Computed values

monoclinic lanthanum tantalate in P2<sub>1</sub>/c
functional: DFT (r2SCAN)
shear modulus μ: 60 GPa
elastic modulus: 157 GPa

Mo<sub>2</sub>Fe<sub>3</sub>Si in P6<sub>3</sub>/mmc, (0001)-oriented surface
functional: DFT (r2SCAN)
surface energy σ: 2.90 J/m²

ScZrSn in P6<sub>3</sub>/mmc
functional: DFT (r2SCAN)
bulk elastic modulus: 90 GPa

TiPtZn<sub>2</sub> in Cmcm, V<sub>Zn</sub><sup>×</sup> center, zinc chemical potential at its upper limit
functional: DFT (r2SCAN)
ΔE<sub>f</sub>: 1.43 eV